DFT results

compound & space group & functional & remark & enthalpy of mixing ΔH_mix from the P4/mmm end members MgHfZn₂ and MgHfCd₂ [meV/atom] \\
\hline
orthorhombic MgHfZnCd & #47 & BLYP & doubtful: it includes the strain energy of another functional's geometry & 24.57 \\
orthorhombic Mg₂Hf₂ZnCd₃ & #69 & HSE06 & doubtful: it includes the strain energy of another functional's geometry & 20.51 \\